Calculated properties

Within rev-vdW-DF2, CH2CCHC(a) → CH2C(a) + CHC(a) on oxygen-precovered iridium (111) at 3.9 O nm⁻² (1.03 nm² surface supercell) (remark: this method missed its lab check on clean surfaces' barriers) is found to have a forward barrier Ea,fwd, referenced to the adsorbed reactant of 1.44 eV, a reverse reaction barrier with respect to separately adsorbed products of 0.90 eV and a ΔEa,app (covered − clean), with gas-phase reference states of 0.37 eV.
the reaction Ti(N(CH3)2)3(Cp)* → Ti(cyclo[CCHCHCHCH])(N(CH3)2)3* + H* on Si-terminated C54-TiSi2(111) precovered with 4.4 I per nm² (1.82 nm² surface supercell) was studied in r2SCAN+rVV10//rev-vdW-DF2 (remark: the same calculation in rev-vdW-DF2 missed its lab check on clean surfaces' barriers; the layer rearranges into a higher form than its reference, and a lower one may exist), where its forward barrier Ea,fwd, referenced to the adsorbed reactant equals 1.13 eV and its TS energy vs. gas-phase reactant equals 0.53 eV.
the reaction CH2OH* → CHOH* + H* on Al/Cu-terminated η2-CuAl(001) (axes b < c < a) was studied in RPBE//rev-vdW-DF2, where its forward barrier Ea,fwd, referenced to the adsorbed reactant equals 1.67 eV.
Within rev-vdW-DF2, the reaction HCOOH* → HCO* + OH* on Ru(10-15) precovered with 1.2 dmpd per nm² (1.69 nm² cell, dmpd: 2,4-dimethylpentadienyl) (remark: this method missed its lab check on clean surfaces' barriers) is found to have a forward barrier Ea,fwd, referenced to the adsorbed reactant of 0.45 eV and a reverse reaction barrier with respect to separately adsorbed products of 1.51 eV.
Within r2SCAN+rVV10//rev-vdW-DF2, the reaction Co(EtCp)2* → Co(EtCp)* + (EtCp)* on Si-terminated CoSi2(111) precovered with 8.1 H per nm² (1.49 nm² surface supercell) (remark: the same calculation in rev-vdW-DF2 missed its lab check on clean surfaces' barriers; the layer has a lower arrangement that the search missed; the saddle is mainly another motion than the bond's breaking) is found to have a forward barrier Ea,fwd, referenced to the adsorbed reactant of 1.30 eV.
Within rev-vdW-DF2, the dissociation of adsorbed RuCl3 into adsorbed RuCl2 and Cl on the Al/Ru-terminated RuAl(110) surface (remark: this method missed its lab check) is found to have a forward barrier Ea,fwd, referenced to the adsorbed reactant of 0.12 eV.
the reaction Rh(acac)(cod)* → Rh(CH3C(O)CHC(CH2)O)(cod)* + H* on Rh(211) precovered with 7.9 O per nm² (1.78 nm² cell, acac: acetylacetonate, cod: 1,5-cyclooctadiene) was studied in optB88-vdW//rev-vdW-DF2 (remark: the same calculation in rev-vdW-DF2 missed its lab check on clean surfaces' barriers; the surface itself rearranges), where its forward barrier Ea,fwd, referenced to the adsorbed reactant equals 1.47 eV.
Within r2SCAN+rVV10//rev-vdW-DF2, Si3H8* dissociation to SiH3SiHSiH3* and H* on the Ni/Si-terminated NiSi(111) surface at a preadsorbed CH2CHCH2 coverage of 1.7 nm⁻² (1.16 nm² surface supercell) (remark: the same calculation in rev-vdW-DF2 missed its lab check on clean surfaces' barriers; getting through the layer probably has a higher barrier; the top lies below the separated reactants or products) is found to have a forward barrier Ea,fwd, referenced to the adsorbed reactant of -0.05 eV, a reverse reaction barrier with respect to separately adsorbed products of 1.46 eV and a TS energy vs. gas-phase reactant of -0.66 eV.